{"formula": "hexagonal lanthanum oxide", "case": "H–Ge complex (H_i–Ge_La), charge +1, spin 1/2, about Cs symmetry, nucleus: La with 7 O at 2.34 to 2.68 Å, 3.46 Å from the atom with the most spin, mean of 2 alike", "xc": "PBEsol on HSE06 geometries", "remark": "this charge is never the stable one; the isotropic part lacks core polarization", "isotropic part of the ¹³⁹La hyperfine tensor [MHz]": 22.4, "b(¹³⁹La) (A∥ = a_iso + 2b) [MHz]": 0.98}